compound  system  theory  remark  length of the new Ge-Cl bond in the product [Å]
H-terminated Si0.5Ge0.5(100)-(2×1) (one H per dimer atom)  reaction Ge-H* + MoO2Cl2 → Ge-Cl* + MoHO2Cl, 1.22 nm² periodic slab model  r2SCAN+rVV10  one random arrangement of the alloy  2.19
H-capped germanium (100)-(2×1) surface, one H on each atom of the dimers  reaction Ge-H* + MoOCl4 → Ge-Cl* + MoHOCl3, 1.28 nm² periodic slab model  r2SCAN+rVV10  -  2.19